Calculated properties

Crystal & Symmetry & Case & Theory & Remark & Result \\
\hline
HNMe2 adsorbed on Ge(100)-(2×1), with one SH and one H on each dimer, and every SH on the same side of the row & - & coverage 0.78 per nm², intact & HSE06-D3//r2SCAN+rVV10 & not checked against measurements; at best metastable, as a reacted form is lower in r2SCAN+rVV10 & ΔE_ads (negative means binding) -0.44 eV \\
α-cristobalite SiO2(101) with 4.9 Q³ silanols/nm² & - & C atom (bonded to 2 H, O and C; one of 3 alike) of intact adsorbed Al(OEt)3, at a coverage of 0.61/nm² & r2SCAN ΔSCF on r2SCAN+rVV10 geometries & its lab check passed, but had no case like this & C 1s core-level binding energy (CLBE, from the surface's pre-adsorption vacuum level, aligned to one measured peak) 291.70 eV \\
NiGe & Pnma & (001) surface plane, MnP-type, b < a < c convention, 17.4 Å slab, 1×1-relaxed, 1.00 Å spacing between the planes at the cut, Ge outermost on both faces, Ni site 0.72 Å below the outermost atom & r²SCAN & - & vertical shift from the bulk lattice site (positive towards the vacuum) -0.14 Å; in-plane shift Δr_∥ from the bulk lattice site 0.11 Å; QTAIM atomic charge -0.18 e; closest Ni-Ge contact 2.335 Å \\
TaCl5 adsorbed on an amorphous HfO2 surface carrying 6.7 F per nm² & - & adsorbed without dissociation, 0.84/nm² & HSE06-D3//r2SCAN+rVV10 & not checked against measurements; one small patch, and a learned potential made the glass; the surface is metastable, as it has a lower form & ΔE_ads (negative means binding) -2.14 eV \\
Ru(0001) (clean) & - & band of the rock of CH2 bonded to C and Zn (one mode per cell) at the reacting site before the step ZnEt* → Zn* + Et* (earlier: ZnEt2 dissociates at its bond to Et), slab model with a cell area of 1.0 nm² & rev-vdW-DF2 & not checked against measurements & infrared band strength per cell for out-of-plane polarisation 0.0 km/mol \\
amorphous In-Zn oxide (In:Zn = 5:1) & - & O atom (bonded to 4 In; 3.35 Å from the defect) at an O vacancy (charge 0; the missing O was bonded to 3 In; nearest metals In at 1.8 Å, In at 1.9 Å, In at 2.4 Å, Zn at 3.0 Å and In at 3.8 Å) & r²SCAN & not checked against measurements; a learned potential made the glass; with the core hole its sign may differ & initial-state O 1s binding energy relative to the average for oxygen in the defect-free film 0.23 eV; initial-state O 1s core-level binding energy shift relative to the same atom in the defect-free structure -0.13 eV \\
reaction of HF with Ge(OH)2(GeH3)(OGeH3) in water to give GeH3(OH) and GeF(OH)2(GeH3) & - & undissociated solutes at 1 mol L⁻¹ in pure water, no explicit solvent molecules & r2SCAN-D4/SMD//B3LYP-D4 & checked against only a few measurements; the continuum hydrates HF too weakly & reaction Gibbs energy Δ_rG at 25 °C -36.4 kJ/mol \\
rhombohedral perovskite LaAlO3 & - & Mo substituting for Al (MoAl) & r2SCAN with HSE06 band edges & less sure for a partly filled d or f shell; r2SCAN misplaces the host's 4f levels; the host's gap may be too narrow & (0/−) acceptor level above the valence band 5.18 eV; (0/−) acceptor level below the conduction band 0.14 eV \\
a-In-Ga-O (cation ratio In:Ga = 1:1) & - & Ga atom (bonded to 4 O; 3.42 Å from the defect) at interstitial H (charge -1; as a hydroxyl; nearest metals Ga at 2.3 Å, Ga at 2.6 Å, In at 2.6 Å, In at 2.9 Å and Ga at 3.1 Å) & r²SCAN & such values missed their lab check; a learned potential made the glass; metals trap two of the electrons, and in HSE06 such forms are almost never as stable as charge +1; includes a lasting rearrangement of the glass & ⁷¹Ga QCC (C_Q) 12.4 MHz; EFG asymmetry parameter η 0.06 \\
α-TeO2 & P41212 & Se substituting for O (SeO) & HSE & a further charge may be stable & most positive stable charge state 4 e; lowest charge state that is stable -2 e \\
SiH2I2 adsorbed on Co/Si-terminated CoSi(100) precovered with 1.9 (EtCp) per nm² & - & periodic surface cell of 1.56 square nanometres & rev-vdW-DF2 & this method missed its lab check on clean surfaces; it may split as it lands & binding energy to the surface (negative if bound) -2.36 eV \\
zincblende GaP & - & vanadium substituting for Ga, minimum-energy configuration at every charge state & HSE & not checked against measurements & change in defect formation energy at -1.5% volumetric strain under hydrostatic deformation, charge state 0 19 meV; change in defect formation energy at +1.5% volumetric strain under hydrostatic deformation, charge state 0 -18 meV; E_f(ε) − E_f(0) for charge state q = 0, biaxial strain ε = -2% in the (001) plane, most favorable orientation 16 meV; E_f(ε) − E_f(0) for charge state q = 0, biaxial strain ε = +2% in the (001) plane, most favorable orientation -36 meV; ΔE_form (-1% strain, uniaxial stress ∥ [110], q = 0, most stable orientation) 5 meV; ΔE_form (+1% strain, uniaxial stress ∥ [110], q = 0, most stable orientation) -8 meV \\